Computed values

GGA-PBEsol predicts that Ru_{i} in Si (neutral charge state, spin magnetic moment 2 μB) (remark: from a small supercell, whose images affect the defect strongly) has a shortest Ru–Si distance around Ru (×4) of 2.45 Å, a k_stretch(Ru–Si) for the 4 nearest Si atoms of 4.3 eV/Å², a distance from Ru to each of its 5th through 10th closest Si neighbors of 2.70 Å and a Ru–Si stretching force constant for the 5th to 10th nearest Si atoms of 1.3 eV/Å².